Calculated properties

Within HSE06@PBE, h-BN (-3% uniaxial strain along [1-100], other dimensions held) is found to have a theoretical VBM–CBM gap of 4.94 eV. Experiment gives unstrained BN (hexagonal, P63/mmc) a band gap of 6.4 eV (approximate).
Mn2PdPt in P4mm was studied in DFT-PBE (remark: not the ground state), where its theoretical VBM–CBM gap equals 0.00 eV.